DFT results

formula, space group, system, measured, functional, computed E_gap [eV]
trigonal CdHgSeTe, #156, -1% (0001) biaxial strain, -, HSEsol, 0.00
rhombohedral CaO6PtSr3, #167, -, -, DFT-PBEsol, 2.25
tetragonal Mg4SeTe3, #121, -, -, DFT-PBEsol, 2.20
tetragonal HfO6Pb2Ti, #99, +1.6% (110) biaxial strain, -, r²SCANh, 3.58
galena (lead(II) sulfide), -, pressure: 1 GPa, PbS (Fm-3m) at ambient pressure: band gap 0.41 eV (direct), GW (G₀W₀@PBE), 0.69
tetragonal O9Pb2SrZr3, #123, lattice parameters set to Ba2SrZr3O9 values, -, DFT-HSE06, 3.87
Al3TeSeS, -, sheet, -, DFT (LDA), 1.67
trigonal CNNbV, #156, +1.5% (0001) biaxial strain, -, SCAN, 0.00